Formula & Space group & Method & Remark & Electron band mass [m₀] \\
\hline
S4Sc2Sr & I422, No. 97 & r²SCAN+D3(BJ)-ATM & - & 0.87 \\
chalcopyrite GaLiSe2 & - & N12 & - & 0.25 \\
AgCdCuSe4Si & I-4, No. 82 & HLE16 & - & 0.20 \\
Hf2S2Se4Zr & Cm, No. 8 & r²SCAN+D3(BJ) & - & 0.57 \\
YAsO2F2 & P-4m2 & DFT-r2SCAN & - & 0.71 \\
HfSeH2 & R3m & DFT-HSE06 & - & 0.30 \\
HfMgO3 & R-3, No. 148 & DFT-PBEsol & doubtful & 2.00 \\
LiOsSnTa & F-43m, No. 216 & MS2 & - & 0.41 \\
AgAuCdS4Si & I-4, No. 82 & DFT-HSE06 & - & 0.20 \\
AsMg2P2SbSi2 & P1, No. 1 & rMS-RPBEl & - & 0.31 \\
Cd2Se3Te2Zn3 & R3m, No. 160 & MGGAC & - & 0.16 \\
Ag2GaAlSe4 & I-42m & r²SCAN+D4+SOC & - & 0.12 \\